DFT results

(001)-oriented SrTiO3/SrHfO3 perovskite superlattice, 1/1 cation-layer stacking, stress-free by HSE06 on r2SCAN+rVV10 geometries (remark: not checked against measurements) → E − 0.5 E(perovskite SrTiO3) − 0.5 E(perovskite SrHfO3) 60.6 meV per formula unit